Simulation summary

| Compound | Symmetry | Case | Method | Result | observed |
|---|---|---|---|---|---|
| IrGaAl2 | Cmcm | at the lattice parameters of CoGaAl2 | r2SCAN meta-GGA | resistivity at 300 K 21.1 μΩ cm | - |
| magnesite (MgCO3) | R-3c | -1.5% biaxial strain in the (0001) plane | DFT (PBEsol) | lattice constant a 4.579 Å; lattice constant c 15.07 Å; density 3.070 g/cm³; mean distance to the nearest neighbour 1.448 Å; shortest distance from O to its first shell of neighbours 1.290 Å; longest distance from O to its first shell of neighbours 1.290 Å | unstrained MgCO3 (magnesite, R-3c): a = 4.633, c = 15.013 Å (single crystal, natural crystal), density = 3.04 g/cm³ (synthetic) |